Within BLYP, OsGa₂ (No. 70) (remark: doubtful: it includes the strain energy of another functional's geometry) is found to have an E_form of 0.09 eV per atom.